formula & symmetry & case & theory & result & experiment \\
\hline
ε-TeI4 & - & (001) in-plane biaxial strain of -2.4% & HSE06+D3 & lattice parameter a 16.93 angstrom; c-axis length 12.12 angstrom; density 4.854 g/cm3; ⟨dNN⟩ 2.845 angstrom; shortest center-to-vertex distance in the Te coordination polyhedron 2.750 angstrom; d_max from Te to its first coordination shell 2.754 angstrom & unstrained TeI4 (orthorhombic, Pnma): density = 5.05 g/cm³ (298 K) \\
Pd6InTe & P4/mmm, No. 123 & +2% [110] uniaxial strain & r²SCAN & lattice parameter a 4.051 angstrom; c-axis length 7.990 angstrom; density 11.16 g/cm3; ⟨dNN⟩ 2.831 angstrom; shortest center-to-vertex distance in the Pd coordination polyhedron 2.830 angstrom; d_max from Pd to its first coordination shell 2.898 angstrom & - \\